Calculated properties

crystal  space group  system  theory  remark  result
gaseous RuOI2  -  name: diiodooxoruthenium  G0W0@ωB97X-D3(BJ)//ωB97X-D3(BJ)  not checked against measurements; a ground state's spin is unsure  IE of occupied level 7, numbered from the top with degenerate levels merged 11.4 eV; IE of occupied level 8, numbered from the top with degenerate levels merged 12.1 eV; IE of occupied level 9, numbered from the top with degenerate levels merged 15.5 eV; IE of occupied level 10, numbered from the top with degenerate levels merged 16.0 eV; IE of occupied level 11, numbered from the top with degenerate levels merged 21.2 eV; IE of occupied level 12, numbered from the top with degenerate levels merged 30.2 eV
Zn at the coincidence interface of Rh(111) with O-terminated α-quartz SiO2(0001)  -  one solute atom per 0.81 nm², matched at 13:4 surface cells, rotated by 13.9°, SiO2 strained by -1.5% and -1.5%  r²SCAN  not checked against measurements; an idealized interface, with no sites tried inside the SiO2  segregation energy at the most stable site, relative to a substitutional site in bulk Rh (negative = favorable segregation) -0.84 eV
monoclinic ZrO2  P21/c  Si on Zr's site next to Ti on Zr's site, charge +1, spin 1/2, about C1 symmetry  PBEsol on HSE06 geometries  a lower, rearranged state exists  total oxygen spin population 1.01 electrons; total silicon spin population 0.00 electrons; total titanium spin population 0.00 electrons; total zirconium spin population -0.01 electrons
clean m-HfO2(-111)  -  etch step *OH + *OH → *O + H2O(g) (H2O forming from OH and a neighbouring OH; once the site has reacted with 2 HF), 1.31 nm² cell  HSE06-D3(BJ)//r²SCAN+rVV10  not checked against measurements; other bonds change too; the initial surface may have a lower form; the reference surface relaxed to a lower form  ΔEr for forming the separated products 3.07 eV; energy change of the step to separated products, at the best site found 1.57 eV